Computed values

When Mg2HfGeO6 (space group R3) is calculated with SevenNet-l3i5 (machine-learned potential), the minimum optical phonon frequency ω_min at the Γ point (imaginary modes negative) is 145.1 cm-1.